1. Co5 Ni6 Pd1 (Cmmm, No. 65): r²SCAN formation energy 0.01 eV per atom
2. Rh4 Si1 Zn2 Zr1 (P4/mmm, No. 123): r²SCAN absorption of a small sphere in water (400 to 700 nm) 11 μm²/μm³, absorption of a small sphere in water (700 to 1350 nm) 4.3 μm²/μm³
3. PbCrO4 (Pnma): r²SCAN shifted to the HSE06 gap refractive index at 589 nm (along a) 2.46, refractive index at 589 nm (along b) 2.50, refractive index at 589 nm (along c) 2.35; vs measured: PbCrO4 (crocoite, P21/c): refractive index 2.36 (at 589 nm, anisotropic crystal)
4. Na5InS4 (P21/m): r²SCAN + SOC valence spin splitting 0.00 meV, valence spin splitting coefficient α 0.00 eV Å, conduction spin splitting 0.00 meV, conduction spin splitting coefficient α 0.00 eV Å
5. Al1 C1 Mn2 (P6_3/mmc, No. 194): r²SCAN nearest neighbours (Mn–C) 1.98 Å, nearest neighbours (Mn–Al) 2.68 Å
6. Y2TiIr4Ge3 (P-4m2): r²SCAN formation energy -0.91 eV per atom
7. Au1 Ir1 Ni1 Zn3 Zr3 (P-6, No. 174): r²SCAN formation energy -0.59 eV per atom
8. In1 Pd4 Sc2 Sn1 (R-3m, No. 166): r²SCAN shear modulus 41.6 GPa, Young's modulus 113 GPa, Poisson ratio 0.36, density 8.92 g/cm³, hydrostatic bulk modulus 135 GPa, universal anisotropy index 1.8
9. B6 Ir8 Pd1 Zn1 (Pmmm, No. 47): r²SCAN mean Bader charge (Ir) -0.30 e, mean Bader charge (Pd) 0.03 e, mean Bader charge (Zn) 0.62 e, mean Bader charge (B) 0.29 e
10. Pd4 Sc3 Sn1 (P4/mmm, No. 123): r²SCAN absorption of a small sphere in water (400 to 700 nm) 23 μm²/μm³, absorption of a small sphere in water (700 to 1350 nm) 6.2 μm²/μm³
11. Ce3AgGeS7 (P63): r²SCAN nearest neighbours (Ge–S) 2.19 Å, nearest neighbours (Ag–S) 2.44 Å, nearest neighbours (Ce–S) 2.90 Å
12. Pd2Pt6Ga (P42/mnm): r²SCAN mean Bader basin volume (Pd) 13.9 Å³, mean Bader basin volume (Pt) 16.1 Å³, mean Bader basin volume (Ga) 10.4 Å³
13. tetragonal strontium chromite: r²SCAN+U formation energy -2.63 eV per atom
14. Ba1 Np2 Pd1 S4 (Cmcm, No. 63): r²SCAN volume 24.5 Å³ per atom
15. La4P3Cl (Cmmm): r²SCAN+rVV10 mean Bader basin volume (La) 23.1 Å³, mean Bader basin volume (P) 32.3 Å³, mean Bader basin volume (Cl) 27.2 Å³
16. Ca2 Ir1 Ni1 O6 (P2_1/c, No. 14): r²SCAN+U electron mass (at 9° from the normal to the bc plane) 3.7 m_e, electron mass (at 9° from c) 4.4 m_e, electron mass (along b) 7.6 m_e